DFT results

SiHI₃* → SiHI₂* + I* on the Si-terminated Mo₃Si(110) surface | optB88-vdW//rev-vdW-DF2 (remark: the same calculation in rev-vdW-DF2 missed its lab check; it probably has a faster way to split) | activation barrier from the adsorbed reactant 0.31 eV | energy of the transition state relative to the gas-phase reactant -1.99 eV
two H trapped at one O vacancy in amorphous In–Ga–Zn–O with an In:Ga:Zn cation ratio of 4:2:3 | HISS (remark: a learned potential made the glass; not checked against measurements) | standard deviation over sites of the reaction energy per H of filling the vacancy from H2 gas (charge 0 when empty and 0 when filled, Fermi level at the conduction band minimum) 0.17 eV | standard deviation over sites of the reaction energy per H of filling the vacancy from H2 gas (charge +2 when empty and 0 when filled, Fermi level at the conduction band minimum) 0.24 eV
polar orthorhombic (Pca21) ZrO2 with Sr on 3.12% of the cation sites and Ta on 6.25% of the cation sites, stress-free, one quasi-random Zr29Ta2SrO64 cell | HSE06 hybrid DFT (remark: not checked against measurements) | mean optical permittivity 4.69
a-InGaZnO₄ (cooling rate 270 K/ps), O atom (of those within 4 Å) whose 1s level changes most at an O vacancy holding one H (charge +1) | LAK ΔSCF on r2SCAN geometries (remark: not checked against measurements; a learned potential made the glass; without the cell's charged background, about 0.2 eV higher per unit of positive charge; some sites include a lasting rearrangement of the glass) | core-level O 1s binding-energy shift (relative to its element's mean in the defect-free film, mean over 24 sites) 0.13 eV | core-level O 1s binding-energy shift (relative to its element's mean in the defect-free film, lowest of 24 sites) -0.74 eV | core-level O 1s binding-energy shift (relative to its element's mean in the defect-free film, highest of 24 sites) 0.74 eV | core-level O 1s binding-energy shift (relative to its element's mean in the defect-free film, mean over the 3 sites where it's bonded to 1 Ga and 2 Zn) -0.29 eV | core-level O 1s binding-energy shift (relative to its element's mean in the defect-free film, mean over the 3 sites where it's bonded to 2 In and 1 Ga) 0.36 eV | core-level O 1s binding-energy shift (relative to its element's mean in the defect-free film, mean over the 3 sites where it's bonded to 2 In, 1 Ga and 1 Zn) 0.27 eV
gas-phase reaction MoH5 → MoH4 + H | ωB97M(2)//PBE0-D3(BJ) (remark: not checked against measurements) | bond dissociation enthalpy at 298 K 215.3 kJ/mol
bixbyite indium sesquioxide, Fe substituting for In, charge +2, spin 3/2, on the In site with 6 O at a mean 2.18 Å, about S6 symmetry, nucleus: In with 6 O at 2.11 to 2.25 Å, 3.84 Å from the atom with the most spin, mean of 6 alike | r2SCAN on HSE06 geometries | quadrupole coupling eQVzz/h of ¹¹⁵In -145 MHz | net spin on the atom (in its Voronoi cell) 0.001 electrons
removal of one hydrogen atom from an isolated SiH₃I molecule to leave SiH₂I | ωB97M-V//ωB97X-D3(BJ) (remark: not checked against measurements) | bond dissociation energy at 0 K 3.83 eV
unsupported (001) nanosheet comprising 8 cationic layers of orthorhombic Pca21-HfO₂, polar c axis, F⁻ adsorption on the positive face and F-for-O substitution on the negative face, 1 of each per 26 Å² surface cell | PBEsol on r2SCAN+rVV10 geometries (remark: not checked against measurements) | surface energy (mean of both faces, relative to the crystal and free HF and H2O at 0 K) 1.1 J/m² | energy relative to the bulk monoclinic (P21/c) phase and free HF and H2O at 0 K 287.6 meV per cation | energy of the crystal that it was cut from relative to the bulk monoclinic (P21/c) phase 60.0 meV per cation | vacuum level at the polarization's positive face minus that at its negative face -0.75 eV
the reaction Ir(CH2CHCHCH2)(Cp)* → Ir(cyclo[CCHCHCHCH])(CH2CHCHCH2)* + H* on Ir(211) | rev-vdW-DF2 (remark: this method puts whole depositions too far uphill) | reaction energy (each species adsorbed separately) -1.86 eV
WSi2 (space group I4/mmm), C11b structure, in compression along [100], other stresses relaxed | RPBE (remark: past the first instability in r2SCAN) | true compressive stress (at 16% compressive strain) 10.3 GPa
reaction (Cp)* → CHCHCHCHCH* on Co/Si-terminated CoSi(100) | rev-vdW-DF2 (remark: the barrier may be too low, as DFT didn't follow the whole path) | C-C distance in the transition state (breaking bond) 2.30 Å | magnitude of the transition state's imaginary frequency (rigid slab) 202 cm-1 | net Bader charge on the adsorbate in the transition state -1.01 e | zero-point correction to the forward barrier -0.10 eV
magnesium-doped Hf₀.₅Zr₀.₅O₂, antipolar orthorhombic phase (Pbca), 3.12% of cation sites doped, 1.56% of oxygen sites vacant as compensation, unstressed, disorder represented by a single Zr₁₆Hf₁₅MgO₆₃ quasirandom cell | HSE06 on r2SCAN+rVV10 geometries (remark: not checked against measurements) | calculated band gap (counting any defect levels) 5.4 eV
isolated Hf atom on a suspended pristine 1H-MoS₂ monolayer | rev-vdW-DF2 on r2SCAN+rVV10 geometries (remark: the same calculation in r2SCAN+rVV10 missed its lab check; a lower state that displaces an atom of the sheet isn't counted) | binding energy (at its deepest site, against the free atom, positive if bound) 2.79 eV
silver (111) surface, bare before adsorption, with 3.5 × 10¹⁴ Cl atoms/cm² adsorbed, 0.86 nm² supercell | r2SCAN+rVV10 | mean Bader charge (added Cl bonded to 3 Ag, in an fcc hollow) -0.53 e | mean Cl-Ag bond length (added Cl bonded to 3 Ag, in an fcc hollow) 2.610 Å
oxygen-deficient La-doped rutile TiO₂ (2 Ti-site La and 1 O vacancy in 8 f.u.), film orientation: (110), biaxial strain: 0%, space group: P1, configuration: lowest in energy found | HSE06 on r2SCAN+rVV10 geometries (remark: not checked against measurements; the rutile cell is partly reconstructed; for one orientation of the dopants) | calculated band gap 4.3 eV
O solute at the Σ13(320)[001] symmetric tilt grain boundary of fcc Cu, solute coverage of 1.45 nm⁻² | RPBE (remark: the same calculation in r2SCAN missed its lab check) | segregation energy from its most stable site in bulk Cu (negative if bound) (most stable site) -0.95 eV
amorphous Si₃N₄ with 4.3×10¹⁴ cm⁻² NH₂ and 4.3×10¹⁴ cm⁻² NH, reaction [C2H3O2]* + Hf(OtBu)4 → OtBu* + [C2H3O2]Hf(OtBu)3 (Hf(OtBu)4 = tetrakis(tert-butoxo)hafnium) at a full inhibitor layer of acetic acid (bound by AcOH + NH2* → C2H3O2* + NH3; 4.3 per nm²), 1.16 nm² supercell, gas pressure 10 Pa | transition-state theory on HSE06-D3(BJ)//r2SCAN+rVV10 (remark: not checked against measurements; a higher saddle may lie on the way; crowded by its periodic images; from a constrained structure, not a true saddle; its edge-sharing tetrahedra may be unusually reactive; one patch of a glass that a learned potential made; the slab has a lower form; with estimated vibrations) | log10 of the net rate per site in s⁻¹, ignoring competing reactions (150 °C) -32.1 | log10 of the net rate per site in s⁻¹, ignoring competing reactions (250 °C) -27.3 | log10 of the net rate per site in s⁻¹, ignoring competing reactions (350 °C) -24.1
H₃PO₄-promoted Si–N hydrolysis of the silicon nitride model cluster Si(NHSiH₃)(OH)₂-NHSiH₃ in water, 3 extra explicit H2O, [etchant] = 1 M, associative pathway | ωB97M-V/C-PCM//B3LYP-D4 (remark: this method missed its lab check; ωB97M-V's Si-N barriers are far below those from measured etch rates) | Gibbs energy barrier at 25 °C (largest rise from the reactants or any minimum reached first, even off the path) 55.9 kJ/mol | log10 of the Eyring rate per bond in s⁻¹ (25 °C, 1 mol/L of etchant) 3.0
zinc-blende SiGe (space group F-43m), P on Si's site next to a vacancy of Si, an ordered alloy, charge 0, spin 1/2, about C1 symmetry, nucleus: Si with 4 Ge at 2.39 to 2.42 Å, 5.91 Å from the atom with the most spin | HSE06 hybrid DFT (remark: the ground state is unsure) | net spin on the atom (in its Voronoi cell) 0.030 electrons | net s spin on the atom (in its PAW sphere) 0.002 electrons | net p spin on the atom (in its PAW sphere) 0.012 electrons | net d spin on the atom (in its PAW sphere) 0.001 electrons
SrTiO₃ (perovskite, 8 f.u.) with 1 N-for-O and 1 F-for-O substitutions, lowest-energy config. found, stress = 0, SG P1, pseudocubic a ≤ b ≤ c | DFT-LDA (remark: the same calculation in r2SCAN+rVV10 missed its lab check; functionals disagree on how polar it is; the cell is polar, so this may be a frozen ferroelectric's response; its symmetry isn't settled; omits the quantum motion that keeps real SrTiO3 non-polar) | soft-mode frequency along a 25 cm-1 | soft-mode frequency along b 25 cm-1 | soft-mode frequency along c 80 cm-1 | soft-mode share of the ionic permittivity along a 0.14 | soft-mode share of the ionic permittivity along b 0.27 | soft-mode share of the ionic permittivity along c 0.66
non-crystalline In-Zn oxide of metal composition In:Zn = 1:3, O atom (bonded to 1 In and 3 Zn at 1.96 to 2.34 Å), quenched sample no. 4, free of defects | HSE06 on r2SCAN geometries (remark: such values missed their lab check; a learned potential made the glass) | quadrupole coupling C_Q of ¹⁷O 3.23 MHz
amorphous WO₃ slab with a surface OH density of 4.1 per nm², modeling the native oxide on tungsten, tetrakis(dimethylamido)hafnium adsorbed on a full inhibitor layer of bis(dimethylamino)dimethylsilane (bound by SiMe2(NMe2)2 + 2 H* → SiC4H13N* + C2H7N; 2.0 per nm²), less one molecule per cell,, 1.46 nm² supercell, gas pressure 10 Pa | transition-state theory on HSE06-D3(BJ)//r2SCAN+rVV10 (remark: not checked against measurements; one patch of a glass that a learned potential made; with estimated vibrations) | log10 of the equilibrium fractional coverage by the intact molecule, ignoring reactions (250 °C) -6.8
zinc–yttrium neutral-atom pair in isolation, for the lowest-energy unrestricted determinant found | scalar-relativistic CCSD(T) (remark: less sure, as one determinant describes the pair poorly; unlike r2SCAN's) | net number of unpaired spins (2.4 Å apart) 1
gaseous ReO(OMe), name: methoxooxorhenium | binary-encounter-Bethe (BEB) theory on Hartree-Fock orbitals with an ωB97M-V threshold (remark: not checked against measurements; Hartree-Fock's electronic state may differ from DFT's) | total electron-impact ionization cross section at 10 eV 0.199 Å² | total electron-impact ionization cross section at 12 eV 0.606 Å² | total electron-impact ionization cross section at 15 eV 1.50 Å² | total electron-impact ionization cross section at 20 eV 3.55 Å² | total electron-impact ionization cross section at 30 eV 6.70 Å² | total electron-impact ionization cross section at 50 eV 9.44 Å²